Computed values

## methylated amorphous SiO2 (a model of SiOCH), with 2.8 Si-CH3 and 1.4 OH per nm², carrying the product of O-H* + MoCp2H2 → O-MoH2(C5H5)* + CpH, H2 adsorbed, A = 1.45 nm² per cell
HSE06-D3(BJ)//r²SCAN+rVV10 results
remark: not checked against measurements; one patch of a glass that a learned potential made; the slab may have a lower form
molecular ΔE_ads (negative for binding): -0.27 eV

## clean (100)-oriented TiN surface, Mo(CO)6 adsorbed on a full inhibitor layer of isopropanol (bound by iPrOH → C3H7O* + ½ H2; 5.0 per nm²), A = 1.78 nm² per cell
rev-vdW-DF2//r²SCAN+rVV10 results
remark: not checked against measurements; its electronic state is in doubt
molecular ΔE_ads (negative for binding): -0.32 eV

## bare (110) face of molybdenum, MoCl5 adsorbed on a full inhibitor layer of hexanethiol (bound by HexSH → C6H13S* + ½ H2; 5.9 per nm²), less one molecule per cell,, A = 1.54 nm² per cell
rev-vdW-DF2//r²SCAN+rVV10 results
remark: not checked against measurements; it binds more strongly between the inhibitors; the adsorbed precursor is ionized, so this holds only at about one per cell; the reference layer relaxed to a lower form
molecular ΔE_ads (negative for binding): -1.43 eV

## amorphous HfO2 with 6.7 OH/nm², ZrCl4 adsorbed on a full inhibitor layer of (dimethylamino)trimethylsilane (bound by SiMe3(NMe2) + H* → SiC3H9* + C2H7N; 2.5 per nm²), less one molecule per cell,, A = 1.19 nm² per cell
r²SCAN+rVV10 results
remark: not checked against measurements; one patch of a glass that a learned potential made
molecular ΔE_ads (negative for binding): -2.24 eV

## bare Cu(111), (tert-butylimido)tris(dimethylamido)tantalum adsorbed on a full inhibitor layer of butanethiol (bound by BuSH → C4H9S* + ½ H2; 6.1 per nm²), less one molecule per cell,, 1.48 nm² cell
optB88-vdW//r²SCAN+rVV10 results
remark: not checked against measurements
molecular ΔE_ads (negative for binding): -0.94 eV

## amorphous Al2O3 with 7.2 OH per nm², MoCl5 adsorbed on a full inhibitor layer of CF3COOH (bound by CF3COOH + OH* → C2O2F3* + H2O; 3.6 per nm²), less one molecule per cell,, 1.11 nm² cell
rev-vdW-DF2//r²SCAN+rVV10 results
remark: not checked against measurements; one patch of a glass that a learned potential made; the slab has a lower form
molecular ΔE_ads (negative for binding): -0.98 eV

## W(110), with half a layer of O in threefold hollows (2×1), tetrakis(dimethylamido)hafnium adsorbed on a full inhibitor layer of aniline (bound by aniline → C6H6N* + ½ H2; 3.5 per nm²), less one molecule per cell,, 1.70 nm² cell
optB88-vdW//r²SCAN+rVV10 results
remark: not checked against measurements
molecular ΔE_ads (negative for binding): -1.31 eV

## bare (0001) face of ruthenium, bis(acetylacetonato)dicarbonylruthenium adsorbed on a full inhibitor layer of butanethiol (bound by BuSH → C4H9S* + ½ H2; 5.7 per nm²), less one molecule per cell,, A = 1.57 nm² per cell
r²SCAN+rVV10 results
remark: not checked against measurements
molecular ΔE_ads (negative for binding): -0.77 eV